Relaxed structures from a DFT study of an adlayer of CO on Al-terminated Ni2Al3(10-11)

They can include metastable forms and reference structures, such as a clean host or a free molecule. Learned potentials proposed many of the starting structures, and made any amorphous part.

A slab (Al60CNi30O), relaxed in rev-vdW-DF2 with the first 50 atoms held:
92
Lattice="11.7163 0 0 -5.5533 10.3166 0 0 0 27.5" pbc="T T F"
Al 5.361 1.13 6
Al 1.908 3.193 6
Al -1.546 5.256 6
Al 6.716 7.32 6
Al 3.262 9.383 6
Al 2.685 0.572 6.108
Al 8.154 1.882 6.054
Al -0.769 2.635 6.108
Al 4.7 3.946 6.054
Al 7.493 4.698 6.108
Al 1.246 6.009 6.054
Al 4.039 6.762 6.108
Al -2.208 8.072 6.054
Al 0.585 8.825 6.108
Al 6.055 10.136 6.054
Ni 9.837 0.777 7.418
Ni 6.383 2.841 7.418
Ni 2.929 4.904 7.418
Ni -0.524 6.967 7.418
Ni -3.978 9.031 7.418
Ni 7.162 0.221 7.528
Ni 3.708 2.284 7.528
Ni 0.254 4.348 7.528
Ni -3.2 6.411 7.528
Ni 5.063 8.474 7.528
Al 2.598 0.427 8.839
Al -0.856 2.49 8.839
Al 7.407 4.553 8.839
Al 3.953 6.617 8.839
Al 0.499 8.68 8.839
Al 5.391 1.179 8.892
Al 8.184 1.932 8.946
Al 1.937 3.243 8.892
Al 4.73 3.995 8.946
Al -1.517 5.306 8.892
Al 1.276 6.059 8.946
Al 6.746 7.369 8.892
Al -2.178 8.122 8.946
Al 3.292 9.433 8.892
Al 6.085 10.185 8.946
Ni 7.074 0.074 10.257
Ni 3.62 2.138 10.257
Ni 0.166 4.201 10.257
Ni -3.287 6.264 10.257
Ni 4.975 8.328 10.257
Ni 0.945 1.582 10.366
Ni 9.207 3.645 10.366
Ni 5.753 5.708 10.366
Ni 2.299 7.771 10.366
Ni -1.155 9.835 10.366
Al 8.107 1.79 11.648
Al 4.65 3.853 11.643
Al 1.189 5.922 11.633
Al -2.264 7.987 11.635
Al 2.612 0.448 11.698
Al -0.85 2.51 11.703
Al 7.419 4.568 11.714
Al 3.973 6.647 11.719
Al 0.502 8.697 11.694
Al 6.001 10.044 11.667
Al 5.416 1.214 11.767
Al 1.961 3.285 11.765
Al -1.5 5.343 11.768
Al 6.777 7.402 11.784
Al 3.314 9.472 11.792
Ni 2.189 7.589 13.148
Ni 0.847 1.42 13.196
Ni 9.083 3.478 13.192
Ni 5.634 5.493 13.193
Ni -3.912 9.126 13.22
Ni -1.251 9.649 13.166
Ni 9.892 0.889 13.253
Ni 6.448 2.884 13.275
Ni 2.976 4.986 13.288
Ni -0.504 7.056 13.254
Al 8.034 1.587 14.444
Al 4.554 3.647 14.421
Al 1.05 5.743 14.399
Al -2.38 7.865 14.441
Al 0.64 8.858 14.446
Al 2.741 0.615 14.457
Al 5.385 1.069 14.475
Al -0.74 2.736 14.456
Al 1.902 3.175 14.48
Al 7.491 4.747 14.478
Al -1.617 5.273 14.474
Al 4.044 6.787 14.486
Al 6.685 7.319 14.501
Al 3.332 9.321 14.525
Al 5.983 10.007 14.509
C 5.23 8.392 15.269
O 3.922 8.081 15.885

A slab (Al60CNi30O), relaxed in rev-vdW-DF2 with the first 50 atoms held:
92
Lattice="11.7163 0 0 -5.5533 10.3166 0 0 0 27.5" pbc="T T F"
Al 5.361 1.13 6
Al 1.908 3.193 6
Al -1.546 5.256 6
Al 6.716 7.32 6
Al 3.262 9.383 6
Al 2.685 0.572 6.108
Al 8.154 1.882 6.054
Al -0.769 2.635 6.108
Al 4.7 3.946 6.054
Al 7.493 4.698 6.108
Al 1.246 6.009 6.054
Al 4.039 6.762 6.108
Al -2.208 8.072 6.054
Al 0.585 8.825 6.108
Al 6.055 10.136 6.054
Ni 9.837 0.777 7.418
Ni 6.383 2.841 7.418
Ni 2.929 4.904 7.418
Ni -0.524 6.967 7.418
Ni -3.978 9.031 7.418
Ni 7.162 0.221 7.528
Ni 3.708 2.284 7.528
Ni 0.254 4.348 7.528
Ni -3.2 6.411 7.528
Ni 5.063 8.474 7.528
Al 2.598 0.427 8.839
Al -0.856 2.49 8.839
Al 7.407 4.553 8.839
Al 3.953 6.617 8.839
Al 0.499 8.68 8.839
Al 5.391 1.179 8.892
Al 8.184 1.932 8.946
Al 1.937 3.243 8.892
Al 4.73 3.995 8.946
Al -1.517 5.306 8.892
Al 1.276 6.059 8.946
Al 6.746 7.369 8.892
Al -2.178 8.122 8.946
Al 3.292 9.433 8.892
Al 6.085 10.185 8.946
Ni 7.074 0.074 10.257
Ni 3.62 2.138 10.257
Ni 0.166 4.201 10.257
Ni -3.287 6.264 10.257
Ni 4.975 8.328 10.257
Ni 0.945 1.582 10.366
Ni 9.207 3.645 10.366
Ni 5.753 5.708 10.366
Ni 2.299 7.771 10.366
Ni -1.155 9.835 10.366
Al 4.654 3.868 11.642
Al 1.19 5.925 11.642
Al -2.255 7.983 11.642
Al 6.008 10.058 11.642
Al 2.609 0.443 11.708
Al 5.408 1.25 11.728
Al 8.098 1.789 11.692
Al -0.84 2.51 11.709
Al 7.417 4.577 11.709
Al 3.962 6.634 11.708
Al 3.346 9.481 11.729
Al 1.961 3.279 11.775
Al -1.494 5.344 11.772
Al 6.766 7.407 11.775
Al 0.542 8.752 11.775
Ni 9.887 0.896 13.249
Ni 0.86 1.389 13.197
Ni 6.465 2.94 13.248
Ni 9.107 3.478 13.218
Ni 5.624 5.542 13.197
Ni 2.169 7.573 13.176
Ni -1.267 9.626 13.176
Ni 3.006 4.959 13.275
Ni -0.479 7.043 13.3
Ni -3.966 9.124 13.275
Al 5.489 1.028 14.363
Al 4.585 3.618 14.42
Al 1.108 5.71 14.423
Al -2.405 7.809 14.423
Al 3.112 9.447 14.363
Al 5.821 9.879 14.42
Al 2.78 0.625 14.458
Al -0.699 2.687 14.467
Al 1.936 3.146 14.48
Al 7.506 4.785 14.468
Al -1.557 5.239 14.488
Al 4.041 6.87 14.458
Al 6.661 7.322 14.48
Al 0.56 8.782 14.647
Al 8.116 1.818 14.668
C 7.078 0.08 15.306
O 7.632 1.01 16.233

A slab (Al60CNi30O), relaxed in rev-vdW-DF2 with the first 50 atoms held:
92
Lattice="11.7163 0 0 -5.5533 10.3166 0 0 0 27.5" pbc="T T F"
Al 5.361 1.13 6
Al 1.908 3.193 6
Al -1.546 5.256 6
Al 6.716 7.32 6
Al 3.262 9.383 6
Al 2.685 0.572 6.108
Al 8.154 1.882 6.054
Al -0.769 2.635 6.108
Al 4.7 3.946 6.054
Al 7.493 4.698 6.108
Al 1.246 6.009 6.054
Al 4.039 6.762 6.108
Al -2.208 8.072 6.054
Al 0.585 8.825 6.108
Al 6.055 10.136 6.054
Ni 9.837 0.777 7.418
Ni 6.383 2.841 7.418
Ni 2.929 4.904 7.418
Ni -0.524 6.967 7.418
Ni -3.978 9.031 7.418
Ni 7.162 0.221 7.528
Ni 3.708 2.284 7.528
Ni 0.254 4.348 7.528
Ni -3.2 6.411 7.528
Ni 5.063 8.474 7.528
Al 2.598 0.427 8.839
Al -0.856 2.49 8.839
Al 7.407 4.553 8.839
Al 3.953 6.617 8.839
Al 0.499 8.68 8.839
Al 5.391 1.179 8.892
Al 8.184 1.932 8.946
Al 1.937 3.243 8.892
Al 4.73 3.995 8.946
Al -1.517 5.306 8.892
Al 1.276 6.059 8.946
Al 6.746 7.369 8.892
Al -2.178 8.122 8.946
Al 3.292 9.433 8.892
Al 6.085 10.185 8.946
Ni 7.074 0.074 10.257
Ni 3.62 2.138 10.257
Ni 0.166 4.201 10.257
Ni -3.287 6.264 10.257
Ni 4.975 8.328 10.257
Ni 0.945 1.582 10.366
Ni 9.207 3.645 10.366
Ni 5.753 5.708 10.366
Ni 2.299 7.771 10.366
Ni -1.155 9.835 10.366
Al 4.661 3.868 11.624
Al 1.204 5.93 11.645
Al 5.994 10.065 11.634
Al 2.593 0.444 11.693
Al 5.398 1.228 11.731
Al 8.092 1.774 11.672
Al -0.823 2.506 11.731
Al 7.423 4.603 11.737
Al 3.96 6.62 11.699
Al -2.271 7.981 11.674
Al 0.526 8.711 11.727
Al 1.981 3.28 11.773
Al -1.479 5.348 11.777
Al 6.753 7.426 11.769
Al 3.321 9.456 11.776
Ni 9.111 3.486 13.062
Ni -1.245 9.691 13.139
Ni 0.817 1.373 13.242
Ni 6.408 2.887 13.176
Ni 2.188 7.58 13.231
Ni 9.855 0.843 13.273
Ni 2.998 5.009 13.254
Ni 5.653 5.492 13.261
Ni -0.494 7.068 13.278
Ni -3.933 9.131 13.261
Al 2.777 0.715 14.429
Al 5.456 1.067 14.422
Al 4.482 3.563 14.353
Al 1.056 5.712 14.411
Al 4.177 6.943 14.421
Al 6.942 7.155 14.446
Al 5.812 9.713 14.366
Al -0.756 2.615 14.534
Al 1.834 3.22 14.483
Al -2.28 8.074 14.548
Al 0.578 8.835 14.525
Al 3.142 9.447 14.473
Al 8.051 1.793 14.581
Al 7.437 4.507 14.608
Al -1.723 5.516 14.554
C 9.479 3.755 15.149
O 8.258 3.257 15.815

A slab (Al60CNi30O), relaxed in rev-vdW-DF2 with the first 50 atoms held:
92
Lattice="11.7163 0 0 -5.5533 10.3166 0 0 0 27.5" pbc="T T F"
Al 5.361 1.13 6
Al 1.908 3.193 6
Al -1.546 5.256 6
Al 6.716 7.32 6
Al 3.262 9.383 6
Al 2.685 0.572 6.108
Al 8.154 1.882 6.054
Al -0.769 2.635 6.108
Al 4.7 3.946 6.054
Al 7.493 4.698 6.108
Al 1.246 6.009 6.054
Al 4.039 6.762 6.108
Al -2.208 8.072 6.054
Al 0.585 8.825 6.108
Al 6.055 10.136 6.054
Ni 9.837 0.777 7.418
Ni 6.383 2.841 7.418
Ni 2.929 4.904 7.418
Ni -0.524 6.967 7.418
Ni -3.978 9.031 7.418
Ni 7.162 0.221 7.528
Ni 3.708 2.284 7.528
Ni 0.254 4.348 7.528
Ni -3.2 6.411 7.528
Ni 5.063 8.474 7.528
Al 2.598 0.427 8.839
Al -0.856 2.49 8.839
Al 7.407 4.553 8.839
Al 3.953 6.617 8.839
Al 0.499 8.68 8.839
Al 5.391 1.179 8.892
Al 8.184 1.932 8.946
Al 1.937 3.243 8.892
Al 4.73 3.995 8.946
Al -1.517 5.306 8.892
Al 1.276 6.059 8.946
Al 6.746 7.369 8.892
Al -2.178 8.122 8.946
Al 3.292 9.433 8.892
Al 6.085 10.185 8.946
Ni 7.074 0.074 10.257
Ni 3.62 2.138 10.257
Ni 0.166 4.201 10.257
Ni -3.287 6.264 10.257
Ni 4.975 8.328 10.257
Ni 0.945 1.582 10.366
Ni 9.207 3.645 10.366
Ni 5.753 5.708 10.366
Ni 2.299 7.771 10.366
Ni -1.155 9.835 10.366
Al 1.194 5.938 11.622
Al 6.019 10.06 11.646
Al 2.61 0.463 11.722
Al 8.09 1.804 11.663
Al -0.848 2.5 11.704
Al 4.646 3.866 11.65
Al 7.432 4.594 11.742
Al -1.478 5.327 11.742
Al 3.962 6.642 11.694
Al -2.277 7.955 11.679
Al 0.541 8.719 11.734
Al 5.397 1.224 11.775
Al 1.951 3.3 11.773
Al 6.755 7.421 11.758
Al 3.339 9.483 11.762
Ni -1.247 9.655 13.085
Ni 9.088 3.466 13.229
Ni 2.976 5.04 13.234
Ni 5.649 5.533 13.198
Ni -0.489 7.02 13.169
Ni 2.2 7.594 13.22
Ni 9.904 0.884 13.275
Ni 0.836 1.404 13.255
Ni 6.41 2.913 13.295
Ni -3.928 9.102 13.255
Al -0.687 2.803 14.447
Al 4.517 3.717 14.43
Al -1.668 5.344 14.427
Al 1.01 5.679 14.359
Al 4.135 6.894 14.438
Al 5.872 9.794 14.397
Al 2.694 0.583 14.499
Al 5.392 1.079 14.493
Al 8.007 1.627 14.466
Al 1.961 3.183 14.483
Al 7.468 4.681 14.545
Al 6.832 7.253 14.451
Al 3.215 9.411 14.461
Al -2.257 7.961 14.596
Al 0.629 8.704 14.604
C -1.074 9.441 15.206
O 4.096 0.452 15.758

A slab (Al60CNi30O), relaxed in rev-vdW-DF2 with the first 50 atoms held:
92
Lattice="11.7163 0 0 -5.5533 10.3166 0 0 0 27.5" pbc="T T F"
Al 5.361 1.13 6
Al 1.908 3.193 6
Al -1.546 5.256 6
Al 6.716 7.32 6
Al 3.262 9.383 6
Al 2.685 0.572 6.108
Al 8.154 1.882 6.054
Al -0.769 2.635 6.108
Al 4.7 3.946 6.054
Al 7.493 4.698 6.108
Al 1.246 6.009 6.054
Al 4.039 6.762 6.108
Al -2.208 8.072 6.054
Al 0.585 8.825 6.108
Al 6.055 10.136 6.054
Ni 9.837 0.777 7.418
Ni 6.383 2.841 7.418
Ni 2.929 4.904 7.418
Ni -0.524 6.967 7.418
Ni -3.978 9.031 7.418
Ni 7.162 0.221 7.528
Ni 3.708 2.284 7.528
Ni 0.254 4.348 7.528
Ni -3.2 6.411 7.528
Ni 5.063 8.474 7.528
Al 2.598 0.427 8.839
Al -0.856 2.49 8.839
Al 7.407 4.553 8.839
Al 3.953 6.617 8.839
Al 0.499 8.68 8.839
Al 5.391 1.179 8.892
Al 8.184 1.932 8.946
Al 1.937 3.243 8.892
Al 4.73 3.995 8.946
Al -1.517 5.306 8.892
Al 1.276 6.059 8.946
Al 6.746 7.369 8.892
Al -2.178 8.122 8.946
Al 3.292 9.433 8.892
Al 6.085 10.185 8.946
Ni 7.074 0.074 10.257
Ni 3.62 2.138 10.257
Ni 0.166 4.201 10.257
Ni -3.287 6.264 10.257
Ni 4.975 8.328 10.257
Ni 0.945 1.582 10.366
Ni 9.207 3.645 10.366
Ni 5.753 5.708 10.366
Ni 2.299 7.771 10.366
Ni -1.155 9.835 10.366
Al 4.66 3.864 11.636
Al 6.018 10.055 11.629
Al 2.611 0.435 11.702
Al 8.1 1.796 11.66
Al -0.823 2.528 11.742
Al 7.418 4.578 11.722
Al 1.16 5.923 11.669
Al 3.957 6.616 11.69
Al -2.251 7.976 11.672
Al 0.505 8.706 11.719
Al 3.334 9.472 11.74
Al 5.407 1.224 11.78
Al 1.973 3.287 11.77
Al -1.51 5.345 11.781
Al 6.762 7.412 11.78
Ni -0.481 7.038 13.125
Ni 2.217 7.628 13.117
Ni 9.881 0.836 13.237
Ni 0.837 1.388 13.205
Ni 9.115 3.462 13.215
Ni 5.628 5.503 13.2
Ni -1.242 9.677 13.221
Ni 6.427 2.928 13.291
Ni 2.943 5.034 13.321
Ni -3.899 9.123 13.291
Al 2.779 0.769 14.417
Al 4.438 3.579 14.388
Al 4.135 6.921 14.404
Al 3.17 9.411 14.424
Al 5.857 9.775 14.387
Al 5.448 1.043 14.476
Al 8.041 1.678 14.476
Al 1.69 3.331 14.46
Al 7.539 4.76 14.489
Al 6.803 7.25 14.489
Al -0.79 2.502 14.573
Al -1.43 5.038 14.585
Al 1.182 6.032 14.619
Al -2.31 7.918 14.551
Al 0.584 8.724 14.601
C -0.838 6.781 15.197
O 0.407 7.269 15.859

A slab (Al60C5Ni30O5), relaxed in rev-vdW-DF2 with the first 50 atoms held:
100
Lattice="11.7163 0 0 -5.5533 10.3166 0 0 0 27.5" pbc="T T F"
Al 5.361 1.13 6
Al 1.908 3.193 6
Al -1.546 5.256 6
Al 6.716 7.32 6
Al 3.262 9.383 6
Al 2.685 0.572 6.108
Al 8.154 1.882 6.054
Al -0.769 2.635 6.108
Al 4.7 3.946 6.054
Al 7.493 4.698 6.108
Al 1.246 6.009 6.054
Al 4.039 6.762 6.108
Al -2.208 8.072 6.054
Al 0.585 8.825 6.108
Al 6.055 10.136 6.054
Ni 9.837 0.777 7.418
Ni 6.383 2.841 7.418
Ni 2.929 4.904 7.418
Ni -0.524 6.967 7.418
Ni -3.978 9.031 7.418
Ni 7.162 0.221 7.528
Ni 3.708 2.284 7.528
Ni 0.254 4.348 7.528
Ni -3.2 6.411 7.528
Ni 5.063 8.474 7.528
Al 2.598 0.427 8.839
Al -0.856 2.49 8.839
Al 7.407 4.553 8.839
Al 3.953 6.617 8.839
Al 0.499 8.68 8.839
Al 5.391 1.179 8.892
Al 8.184 1.932 8.946
Al 1.937 3.243 8.892
Al 4.73 3.995 8.946
Al -1.517 5.306 8.892
Al 1.276 6.059 8.946
Al 6.746 7.369 8.892
Al -2.178 8.122 8.946
Al 3.292 9.433 8.892
Al 6.085 10.185 8.946
Ni 7.074 0.074 10.257
Ni 3.62 2.138 10.257
Ni 0.166 4.201 10.257
Ni -3.287 6.264 10.257
Ni 4.975 8.328 10.257
Ni 0.945 1.582 10.366
Ni 9.207 3.645 10.366
Ni 5.753 5.708 10.366
Ni 2.299 7.771 10.366
Ni -1.155 9.835 10.366
Al 8.098 1.767 11.638
Al 4.644 3.831 11.638
Al 1.191 5.894 11.638
Al -2.263 7.957 11.638
Al 5.999 10.021 11.638
Al 2.614 0.459 11.692
Al -0.84 2.522 11.692
Al 7.423 4.586 11.692
Al 3.969 6.649 11.692
Al 0.515 8.712 11.692
Al 5.412 1.194 11.858
Al 1.958 3.257 11.858
Al -1.496 5.321 11.858
Al 6.767 7.384 11.858
Al 3.313 9.447 11.858
Ni 0.831 1.38 13.107
Ni 9.093 3.443 13.107
Ni 5.639 5.507 13.107
Ni 2.185 7.57 13.107
Ni -1.269 9.634 13.107
Ni 9.903 0.881 13.18
Ni 6.449 2.945 13.18
Ni 2.995 5.008 13.18
Ni -0.459 7.071 13.18
Ni -3.913 9.135 13.18
Al 8.044 1.695 14.43
Al 4.59 3.759 14.431
Al 1.136 5.822 14.43
Al -2.318 7.885 14.43
Al 5.945 9.949 14.43
Al 2.693 0.546 14.451
Al -0.76 2.61 14.451
Al 7.502 4.673 14.451
Al 4.048 6.736 14.451
Al 0.594 8.8 14.45
Al 5.402 1.047 14.627
Al 1.948 3.11 14.627
Al -1.506 5.174 14.627
Al 6.757 7.237 14.626
Al 3.303 9.3 14.627
C 7.332 0.074 15.228
C 3.878 2.138 15.229
C 0.424 4.201 15.228
C -3.03 6.264 15.229
C 5.232 8.328 15.229
O 2.604 1.776 15.875
O -0.85 3.84 15.875
O 7.412 5.903 15.875
O 3.959 7.966 15.875
O 0.505 10.03 15.874

A slab (Al60C5Ni30O5), relaxed in rev-vdW-DF2 with the first 50 atoms held:
100
Lattice="11.7163 0 0 -5.5533 10.3166 0 0 0 27.5" pbc="T T F"
Al 5.361 1.13 6
Al 1.908 3.193 6
Al -1.546 5.256 6
Al 6.716 7.32 6
Al 3.262 9.383 6
Al 2.685 0.572 6.108
Al 8.154 1.882 6.054
Al -0.769 2.635 6.108
Al 4.7 3.946 6.054
Al 7.493 4.698 6.108
Al 1.246 6.009 6.054
Al 4.039 6.762 6.108
Al -2.208 8.072 6.054
Al 0.585 8.825 6.108
Al 6.055 10.136 6.054
Ni 9.837 0.777 7.418
Ni 6.383 2.841 7.418
Ni 2.929 4.904 7.418
Ni -0.524 6.967 7.418
Ni -3.978 9.031 7.418
Ni 7.162 0.221 7.528
Ni 3.708 2.284 7.528
Ni 0.254 4.348 7.528
Ni -3.2 6.411 7.528
Ni 5.063 8.474 7.528
Al 2.598 0.427 8.839
Al -0.856 2.49 8.839
Al 7.407 4.553 8.839
Al 3.953 6.617 8.839
Al 0.499 8.68 8.839
Al 5.391 1.179 8.892
Al 8.184 1.932 8.946
Al 1.937 3.243 8.892
Al 4.73 3.995 8.946
Al -1.517 5.306 8.892
Al 1.276 6.059 8.946
Al 6.746 7.369 8.892
Al -2.178 8.122 8.946
Al 3.292 9.433 8.892
Al 6.085 10.185 8.946
Ni 7.074 0.074 10.257
Ni 3.62 2.138 10.257
Ni 0.166 4.201 10.257
Ni -3.287 6.264 10.257
Ni 4.975 8.328 10.257
Ni 0.945 1.582 10.366
Ni 9.207 3.645 10.366
Ni 5.753 5.708 10.366
Ni 2.299 7.771 10.366
Ni -1.155 9.835 10.366
Al 6.012 10.029 11.62
Al 2.606 0.436 11.693
Al 8.085 1.802 11.65
Al -0.848 2.512 11.674
Al 4.646 3.814 11.686
Al 7.425 4.598 11.742
Al 1.21 5.888 11.652
Al 3.964 6.655 11.691
Al -2.258 7.946 11.66
Al 0.531 8.735 11.694
Al 5.425 1.197 11.816
Al 1.952 3.253 11.836
Al -1.488 5.314 11.849
Al 3.324 9.499 11.754
Al 6.759 7.394 11.852
Ni 5.601 5.549 13.049
Ni 0.838 1.375 13.079
Ni 9.106 3.475 13.135
Ni -1.271 9.63 13.129
Ni 9.913 0.881 13.164
Ni 6.433 2.924 13.195
Ni 3.002 4.973 13.162
Ni -0.385 7.074 13.17
Ni 2.215 7.634 13.153
Ni -3.924 9.102 13.25
Al -0.718 2.596 14.432
Al 5.928 9.958 14.402
Al 2.662 0.569 14.461
Al 5.312 1.147 14.546
Al 8.072 1.799 14.487
Al 1.183 5.813 14.457
Al 3.891 6.72 14.518
Al -2.165 7.858 14.488
Al 0.583 8.818 14.456
Al 3.313 9.392 14.515
Al 1.991 3.112 14.583
Al 7.403 4.725 14.634
Al -1.46 5.119 14.619
Al 4.677 3.829 14.682
Al 7.063 7.45 14.897
C 5.652 6.121 15.047
C 3.766 2.176 15.217
C -3.029 6.135 15.169
C 0.476 4.196 15.251
C 7.526 0.169 15.411
O 0.606 10.175 15.73
O 5.855 4.836 15.763
O 2.556 1.719 15.934
O -0.784 3.793 15.878
O -3.142 7.38 16.046

A slab (Al60C5Ni30O5), relaxed in rev-vdW-DF2 with the first 50 atoms held:
100
Lattice="11.7163 0 0 -5.5533 10.3166 0 0 0 27.5" pbc="T T F"
Al 5.361 1.13 6
Al 1.908 3.193 6
Al -1.546 5.256 6
Al 6.716 7.32 6
Al 3.262 9.383 6
Al 2.685 0.572 6.108
Al 8.154 1.882 6.054
Al -0.769 2.635 6.108
Al 4.7 3.946 6.054
Al 7.493 4.698 6.108
Al 1.246 6.009 6.054
Al 4.039 6.762 6.108
Al -2.208 8.072 6.054
Al 0.585 8.825 6.108
Al 6.055 10.136 6.054
Ni 9.837 0.777 7.418
Ni 6.383 2.841 7.418
Ni 2.929 4.904 7.418
Ni -0.524 6.967 7.418
Ni -3.978 9.031 7.418
Ni 7.162 0.221 7.528
Ni 3.708 2.284 7.528
Ni 0.254 4.348 7.528
Ni -3.2 6.411 7.528
Ni 5.063 8.474 7.528
Al 2.598 0.427 8.839
Al -0.856 2.49 8.839
Al 7.407 4.553 8.839
Al 3.953 6.617 8.839
Al 0.499 8.68 8.839
Al 5.391 1.179 8.892
Al 8.184 1.932 8.946
Al 1.937 3.243 8.892
Al 4.73 3.995 8.946
Al -1.517 5.306 8.892
Al 1.276 6.059 8.946
Al 6.746 7.369 8.892
Al -2.178 8.122 8.946
Al 3.292 9.433 8.892
Al 6.085 10.185 8.946
Ni 7.074 0.074 10.257
Ni 3.62 2.138 10.257
Ni 0.166 4.201 10.257
Ni -3.287 6.264 10.257
Ni 4.975 8.328 10.257
Ni 0.945 1.582 10.366
Ni 9.207 3.645 10.366
Ni 5.753 5.708 10.366
Ni 2.299 7.771 10.366
Ni -1.155 9.835 10.366
Al 4.639 3.839 11.636
Al 1.186 5.9 11.637
Al -2.26 7.959 11.641
Al 5.99 10.017 11.643
Al 2.623 0.463 11.701
Al 8.104 1.77 11.653
Al -0.838 2.523 11.697
Al 7.42 4.573 11.675
Al 3.966 6.649 11.679
Al 0.513 8.709 11.693
Al 5.418 1.221 11.8
Al 1.955 3.254 11.849
Al 3.296 9.455 11.85
Al -1.496 5.319 11.871
Al 6.767 7.376 11.872
Ni 0.835 1.361 13.129
Ni 9.101 3.447 13.123
Ni 2.998 5.001 13.143
Ni 5.647 5.516 13.093
Ni 2.179 7.598 13.095
Ni -1.278 9.632 13.139
Ni 9.917 0.891 13.215
Ni 6.461 2.953 13.17
Ni -0.464 7.071 13.191
Ni -3.93 9.135 13.171
Al -0.732 2.644 14.448
Al 7.509 4.747 14.418
Al 1.144 5.816 14.406
Al 4.016 6.725 14.424
Al -2.327 7.888 14.431
Al 5.914 9.905 14.442
Al 2.684 0.529 14.471
Al 5.377 1.145 14.511
Al 8.072 1.748 14.489
Al 4.604 3.8 14.454
Al 0.576 8.798 14.463
Al 1.97 3.098 14.621
Al 3.187 9.362 14.622
Al -1.517 5.195 14.666
Al 6.691 7.324 14.669
C 3.851 2.185 15.232
C 0.469 4.205 15.235
C 4.75 8.314 15.237
C 7.013 0.316 15.252
C -3.047 6.29 15.251
O 7.352 5.983 15.85
O 2.636 1.742 15.904
O -0.818 3.866 15.878
O 6.022 8.67 15.875
O 1.684 9.344 15.881

A slab (Al60C5Ni30O5), relaxed in rev-vdW-DF2 with the first 50 atoms held:
100
Lattice="11.7163 0 0 -5.5533 10.3166 0 0 0 27.5" pbc="T T F"
Al 5.361 1.13 6
Al 1.908 3.193 6
Al -1.546 5.256 6
Al 6.716 7.32 6
Al 3.262 9.383 6
Al 2.685 0.572 6.108
Al 8.154 1.882 6.054
Al -0.769 2.635 6.108
Al 4.7 3.946 6.054
Al 7.493 4.698 6.108
Al 1.246 6.009 6.054
Al 4.039 6.762 6.108
Al -2.208 8.072 6.054
Al 0.585 8.825 6.108
Al 6.055 10.136 6.054
Ni 9.837 0.777 7.418
Ni 6.383 2.841 7.418
Ni 2.929 4.904 7.418
Ni -0.524 6.967 7.418
Ni -3.978 9.031 7.418
Ni 7.162 0.221 7.528
Ni 3.708 2.284 7.528
Ni 0.254 4.348 7.528
Ni -3.2 6.411 7.528
Ni 5.063 8.474 7.528
Al 2.598 0.427 8.839
Al -0.856 2.49 8.839
Al 7.407 4.553 8.839
Al 3.953 6.617 8.839
Al 0.499 8.68 8.839
Al 5.391 1.179 8.892
Al 8.184 1.932 8.946
Al 1.937 3.243 8.892
Al 4.73 3.995 8.946
Al -1.517 5.306 8.892
Al 1.276 6.059 8.946
Al 6.746 7.369 8.892
Al -2.178 8.122 8.946
Al 3.292 9.433 8.892
Al 6.085 10.185 8.946
Ni 7.074 0.074 10.257
Ni 3.62 2.138 10.257
Ni 0.166 4.201 10.257
Ni -3.287 6.264 10.257
Ni 4.975 8.328 10.257
Ni 0.945 1.582 10.366
Ni 9.207 3.645 10.366
Ni 5.753 5.708 10.366
Ni 2.299 7.771 10.366
Ni -1.155 9.835 10.366
Al 4.64 3.847 11.647
Al 1.192 5.897 11.636
Al -2.264 7.961 11.638
Al 6.006 10.021 11.648
Al 2.625 0.458 11.702
Al 8.098 1.768 11.659
Al -0.84 2.525 11.698
Al 7.423 4.58 11.688
Al 3.965 6.657 11.689
Al 0.514 8.723 11.708
Al 5.415 1.231 11.764
Al 3.329 9.458 11.786
Al 1.96 3.265 11.857
Al -1.501 5.314 11.875
Al 6.772 7.376 11.868
Ni 0.85 1.384 13.112
Ni 9.097 3.435 13.14
Ni 5.634 5.524 13.119
Ni 2.165 7.601 13.09
Ni -1.269 9.626 13.133
Ni 9.87 0.901 13.209
Ni 6.482 2.94 13.176
Ni 3.021 5.016 13.188
Ni -0.463 7.061 13.175
Ni -3.931 9.132 13.19
Al 5.401 1.123 14.426
Al -0.721 2.633 14.445
Al 7.518 4.729 14.432
Al 1.144 5.814 14.411
Al 4.017 6.819 14.444
Al -2.334 7.876 14.418
Al 5.95 9.99 14.443
Al 2.703 0.516 14.466
Al 4.63 3.802 14.48
Al 3.206 9.398 14.47
Al 8.035 1.711 14.576
Al 1.99 3.103 14.632
Al 6.698 7.278 14.647
Al 0.516 8.713 14.556
Al -1.497 5.175 14.668
C 0.476 4.197 15.245
C 5.187 8.4 15.235
C 7.068 0.113 15.281
C 3.936 2.164 15.253
C -3.015 6.269 15.254
O 3.854 8.171 15.791
O 2.679 1.747 15.869
O -0.806 3.841 15.884
O 7.398 5.96 15.863
O 1.018 9.491 16.168
